Compound & Case & Functional & Remark & Integrated absorption intensity A gained per cell, as for one IR line of equal height [km/mol] \\
\hline
α-cristobalite SiO2(101) with 4.9 single silanols per nm² & gain peak (mostly the antisymmetric N-C stretch of CH3 bonded to N) in the infrared difference spectrum (after less before, reacting groups only, field normal to the surface, 20 cm-1 line width) of the step Zr-O-H* + Hf(NMe2)4 → Zr-O-Hf(NMe2)3* + HNMe2 (earlier: ZrCl4 binds at O-H and loses Cl as HCl, then H2O replaces the grafted group's Cl with OH, releasing HCl (three times)), 1.6 nm² cell & r2SCAN+rVV10 & not checked against measurements; the product may have lower forms & 15 \\
Si(100)-(2×1), with one H on each dimer atom & gain peak (mostly the antisymmetric C-H stretch of CH3 bonded to C) in the infrared difference spectrum (after less before, reacting groups only, field normal to the surface, 20 cm-1 line width) of the step Si-H* + Ru(EtCp)(dmpd) → Si-Ru(EtCp)* + Hdmpd (dmpd = 2,4-dimethylpentadienyl), 1.2 nm² cell & r2SCAN+rVV10 & not checked against measurements; the product may have lower forms & 4.7 \\
bare Ir(111) & gain peak (mostly the antisymmetric N-C stretch of CH3 bonded to N) in the infrared difference spectrum (after less before, reacting groups only, field normal to the surface, 20 cm-1 line width) of the step Hf(NMe2)4 → Hf(NMe2)3* + NMe2*, 1.0 nm² cell & r2SCAN+rVV10 & not checked against measurements; the product may have lower forms & 5.4 \\
clean Si$_{0.5}$Ge$_{0.5}$(001)-2×1 & gain peak (mostly the Si-H stretch of SiH3 bonded to Si; the lower in wavenumber of 2 such) in the infrared difference spectrum (after less before, reacting groups only, field normal to the surface, 20 cm-1 line width) of the step Si2H6(g) → Si2H5* + H* (at the two atoms of one dimer (bare Si and bare Si)), 2.5 nm² cell & r2SCAN+rVV10 & not checked against measurements; the product may have lower forms & 22 \\